DFT results

We ran HSE on In incorporated on the Ta sublattice in CuAl2-type NiTa2 (on 1 of 16 sublattice sites) and found that its energy of substitution is 0.74 eV.
We ran GGA-PBEsol on Co incorporated on the Pd sublattice in Ni6PdPt in P4/mmm, tetragonal (on 1 of 4 sublattice sites) and found that its energy of substitution is -0.03 eV.